Calculated properties

(010) SrCuInSe3 surface (P2_1/m), 10.1 Å film
functional: HISS+SOC
ionization potential: 6.04 eV

(010) Ag2TeS2Se surface (Cmc2_1), 4.2 Å film
functional: optB88-vdW
electron affinity (EA): 4.00 eV